According to r2SCAN, Pb3Ge5Se2Te6 (Cm) (-0.5% uniaxial strain along [100]) has a V/N of 29.7 Å³ per atom.

According to SevenNet-l3i5 (machine-learned potential), Ir2P3N (P21) (remark: doubtful: it relaxed to a cell whose proportions differ from the given one's by over 8%) has a V/N of 14.5 Å³ per atom.